Calculated properties

DFT (r2SCAN) gives TiNi₂Be₃ (space group P6/mmm) (without spin polarization) a bulk modulus of 169 GPa.
r2SCAN+U predicts that CsFeF5 (space group P4/m) has a formation energy of -2.51 eV per atom.
GW (G₀W₀@r2SCAN) predicts that BeSiF₆ (space group R-3) has a theoretical band gap of 14.26 eV.
DFT (r2SCAN) gives EuPb (space group P4/mmm) a bulk modulus of 39 GPa.
r2SCAN+rVV10 gives Ca₂FeRuB₂ (space group P-4m2) a theoretical band gap of 0.00 eV.
diffusion Monte Carlo on cohesion (with LDA's fixed nodes, against r2SCAN+rVV10) predicts that scheelite-type NaIO₄ (space group I4₁/a) has a correction by diffusion Monte Carlo to the cohesive energy of -0.20 eV per atom.
r2SCAN+U+rVV10 gives AgFeOBr₂ (space group C2/c) a net magnetic moment of 0.00 μB per atom.
hybrid DFT (HSE06) predicts that Cs2AgScF6 (space group P4/mmm) has a theoretical least direct gap of 5.69 eV.
the learned potential PET-MAD (on structures that it relaxed and DFT didn't) gives Na₄Ca₄La₂O₉ (space group Cmmm) (ion: Na, by: vacancy) a migration barrier for Na by vacancies, by a learned potential of 0.81 eV.
r2SCAN+rVV10 predicts that NbKrBr₅ (space group P-1) has a net magnetic moment of 0.00 μB per atom.
DFT (PBE) predicts that Hg2CdO2(SO4) (space group P-1) has a density of 6.78 g/cm³, an energy above competing phases of -32 meV/atom and a cohesive energy of 3.26 eV/atom.
DFT (PBE) gives Hf₂B₂C (space group R-3m) a density of 11.77 g/cm³, an energy above competing phases of 27 meV/atom, a cohesive energy of 7.58 eV/atom and a states at Fermi level of 0.09 per eV per atom.
r2SCAN+rVV10 gives ordered K₀.₄Li₀.₆I (space group Immm) a theoretical least direct gap of 3.90 eV.
DFT (r2SCAN) predicts that SmAu2In (space group Fm-3m) has a formation energy of -0.78 eV per atom.
DFT (PBE) gives Ta₅C₂S₄ (space group P3m1) a formation energy of -0.89 eV per atom.
the RPA on formation and cohesion (on PBEsol's orbitals) predicts that Rh2InAl (space group P4/mmm) (remark: from fcc In) has a formation energy by the RPA of -0.77 eV per atom.
r2SCAN+rVV10 gives NdAgSe₂ (space group R-3m) (remark: 4f levels left out) a theoretical band gap of 1.79 eV.
DFT (PBE) predicts that ScFeCo₂ (space group R-3m) has a largest atomic moment of 2.42 μB, a magnetisation of 0.95 T, a size of the spin polarisation at Fermi level of 47 % and a lead of parallel spins over the best other order of 87 meV per magnetic atom.
r2SCAN+U predicts that CoAl₂O₄ (space group Fd-3m) has a formation energy of -2.83 eV per atom. Experimentally, it has a formation enthalpy of -1948.9 kJ/mol (298 K).
r2SCAN+D4 predicts that BiAsTeS₂ (space group P2₁/c) has a formation energy of -0.22 eV per atom.
DFT (r2SCAN) gives ThTi₂N₄ (space group C2/c) a volume of 13.0 Å³ per atom.
DFT (r2SCAN) gives YbOsIrB₂ (space group C2/c) a net magnetic moment of 0.08 μB per atom.
DFT (r2SCAN) predicts that Co₈PdPt (space group P4/m) has a density of 10.87 g/cm³, a cohesive energy of 4.74 eV/atom and a states at Fermi level of 0.889 per eV per atom.
DFT (r2SCAN) gives BaCu₂ZrS₄ (space group Pc) a volume of 21.0 Å³ per atom.
r2SCAN+U predicts that Na₃CoCl₆ (space group R-3) has a net magnetic moment of 0.00 μB per atom.
G₀W₀@r2SCAN, before the exciton gives Li₃AlP₂ (space group Ibam) a theoretical band gap by G0W0, before the exciton of 2.66 eV.
r2SCAN+U gives Ba₄CoO₅ (space group R-3m) a largest atomic moment of 2.35 μB and a magnetisation of 0.00 T.
DFT (PBE) predicts that La3V4O12 (space group Im-3) has a volume of 12.0 Å³ per atom.
DFT (r2SCAN) gives Ba₂CuAuO₂ (space group R-3m) a volume of 26.0 Å³ per atom.
hybrid DFT (HSE06) predicts that Rb₃PdF₅ (space group P4/mbm) has a theoretical least direct gap of 4.73 eV.
r2SCAN+rVV10 gives skutterudite YRu₄P₁₂ a density of 5.54 g/cm³, an energy above competing phases of 45 meV/atom, a cohesive energy of 5.07 eV/atom and a states at Fermi level of 0.24 per eV per atom.
DFT (r2SCAN) gives B₂O₃ (space group Cmcm) a theoretical band gap of 6.15 eV. In experiments on B2O3 (phase not stated), the band gap is 9.0 eV.